We ran DFT (PBEsol) on orthorhombic F₂K₃Rb₃Te₂ in Fmmm and found that its longitudinal speed of sound in a polycrystal is 3.305 km/s, its transverse speed of sound in a polycrystal is 1.945 km/s and its elastic Debye temperature is 205.1 K.
When tetragonal Cr₅MoSi₂ in P4̄m2 is calculated with DFT (PBEsol), the longitudinal speed of sound in a polycrystal is 8.045 km/s, the transverse speed of sound in a polycrystal is 4.629 km/s and the elastic Debye temperature is 673.5 K.
We ran HSEsol on triclinic CuGa₂LiSSe₃ in P1 and found that its longitudinal speed of sound in a polycrystal is 4.480 km/s, its transverse speed of sound in a polycrystal is 2.392 km/s and its elastic Debye temperature is 288.0 K.
We ran DFT (r2SCAN) on trigonal Al₉TiY₂ in P3̄m1 and found that its longitudinal speed of sound in a polycrystal is 7.084 km/s, its transverse speed of sound in a polycrystal is 4.380 km/s and its elastic Debye temperature is 550.5 K.